Computed values

According to optB86b-vdW on r2SCAN geometries, vacancy-mediated migration of Pd in cubic scandium trialuminide (Al3Sc) (Pm-3m) (on Al's site, paired with a vacancy of Al) (remark: not checked against measurements; activation energies built on it missed their lab check) has a 3D migration barrier of 1.30 eV and a maximum saddle-point energy of the dopant-moving jumps, with the lowest dopant–vacancy pair as zero of 1.30 eV.
At the HSE level, diffusion of Si-site N via Si vacancies in 4H-carborundum (path: the lowest for long-range travel within one plane, charge -2) (remark: not checked against measurements) shows a migration energy of 6.18 eV and a pressure derivative of the migration barrier, dE_m/dP of 7.8 Å3.